Simulation summary

ordered NbS1.5Te0.5 [Pmn21, #31] by PBE+D3(BJ) -> average DOS within approximately ±0.4 eV of the Fermi level 0.661 states/eV per atom, polycrystalline shear modulus in the Voigt-Reuss-Hill approximation 22.41 GPa, Young's modulus (Voigt–Reuss–Hill average) 58.00 GPa, isotropic Poisson ratio (VRH) 0.294
Mo5TaN6 [P-6m2, #187] by PBE -> average DOS within approximately ±0.4 eV of the Fermi level 0.518 states/eV per atom
Ti2Ni [Fd-3m], +2.4% uniaxial strain along [001] by r²SCAN -> average DOS within approximately ±0.4 eV of the Fermi level 1.309 states/eV per atom
V3Hf2Ta3C8 [Pm], +3% biaxial strain in the (100) plane, other dimensions held by r2SCAN+rVV10 -> average DOS within approximately ±0.4 eV of the Fermi level 0.474 states/eV per atom
Mo6NaSe8 [R-3, #148], +1% biaxial strain in the (10-10) plane by vdW-DF-cx -> average DOS within approximately ±0.4 eV of the Fermi level 0.536 states/eV per atom
ordered NiGe0.25Si0.75 [P21, #4], -4.5% biaxial strain in the (001) plane by SCAN -> average DOS within approximately ±0.4 eV of the Fermi level 0.251 states/eV per atom
NbWO4 [Pmn21], +4.5% shear strain between [100] and [001] by r²SCAN -> average DOS within approximately ±0.4 eV of the Fermi level 0.392 states/eV per atom, E(ε) − E(0) 8.678 meV/atom, shear component of the stress tensor 5.392 GPa
Hf3Si3As8 [Imm2] by r²SCAN -> average DOS within approximately ±0.4 eV of the Fermi level 0.309 states/eV per atom
Co4B3 [C2/c, #15], at 10 GPa by r²SCAN -> average DOS within approximately ±0.4 eV of the Fermi level 0.772 states/eV per atom, spin polarization P close to the Fermi level -52.22 %, maximum atom-resolved spin moment 0.942 μ_B
PtFe [R-3m], -2% biaxial strain in the (0001) plane by PBEsol (remark: not the ground state) -> average DOS within approximately ±0.4 eV of the Fermi level 1.193 states/eV per atom, maximum atom-resolved spin moment 2.348 μ_B, mean in-plane stress σ_∥ (positive = tensile) -11.05 GPa; vs experimental value: unstrained PtFe (chemically ordered): ordered moment 2.8 μB (for Fe, neutron diffraction)
ordered CoS0.5Se0.5 [P-4m2, #115] by LDA -> average DOS within approximately ±0.4 eV of the Fermi level 0.991 states/eV per atom
TaCrC2 [R-3m, #166], spins ferromagnetic by LDA -> average DOS within approximately ±0.4 eV of the Fermi level 0.656 states/eV per atom, spin polarization P close to the Fermi level 32.64 %, maximum atom-resolved spin moment 1.129 μ_B
FeSe [Cmme], +1.5% uniaxial strain along [010] by rev-vdW-DF2 -> average DOS within approximately ±0.4 eV of the Fermi level 0.648 states/eV per atom, maximum atom-resolved spin moment 1.403 μ_B, E(ε) − E(0) 1.581 meV/atom, uniaxial tensile stress (negative in compression) 1.833 GPa
W3NbSe8 [Imm2, #44], -2% biaxial strain in the (010) plane by GFN1-xTB (tight binding) -> average DOS within approximately ±0.4 eV of the Fermi level 0.318 states/eV per atom, E(ε) − E(0) 8.453 meV/atom, mean in-plane stress σ_∥ (positive = tensile) -3.696 GPa
NbZrHf2O8 [C222, #21] by AM05 -> average DOS within approximately ±0.4 eV of the Fermi level 0.508 states/eV per atom
MoNb2N3 [P-6m2, #187], -1.5% uniaxial strain along [1-100] by PBE -> average DOS within approximately ±0.4 eV of the Fermi level 0.365 states/eV per atom
W4As3Te2I3 [Pm, #6] by LDA -> average DOS within approximately ±0.4 eV of the Fermi level 0.466 states/eV per atom
W3VO8 [C2/m], on the lattice of Ti3VO8 by WC -> average DOS within approximately ±0.4 eV of the Fermi level 0.651 states/eV per atom
Fe4AlZr [Pmma, #51], spins ferromagnetic by PBEsol -> average DOS within approximately ±0.4 eV of the Fermi level 0.868 states/eV per atom, spin polarization P close to the Fermi level -4.16 %, maximum atom-resolved spin moment 1.735 μ_B
SnGeSi2Se8 [Imm2] by r2SCAN+D3(BJ) -> average DOS within approximately ±0.4 eV of the Fermi level 0.313 states/eV per atom
Ti3Zr2HfN6 [P3m1, #156], +1% biaxial strain in the (11-20) plane by PBE -> average DOS within approximately ±0.4 eV of the Fermi level 0.392 states/eV per atom, E(ε) − E(0) 3.323 meV/atom, mean in-plane stress σ_∥ (positive = tensile) 4.978 GPa
Al6Ni5Pd [C2/m, #12], +0.75% biaxial strain in the (010) plane by PBE -> average DOS within approximately ±0.4 eV of the Fermi level 0.413 states/eV per atom
ordered Zr0.25Hf0.75Si [Pc, #7] by LDA -> average DOS within approximately ±0.4 eV of the Fermi level 0.286 states/eV per atom
Mo2TiC3 [P-6m2, #187], +4.5% biaxial strain in the (0001) plane by LDA (VWN) -> average DOS within approximately ±0.4 eV of the Fermi level 0.472 states/eV per atom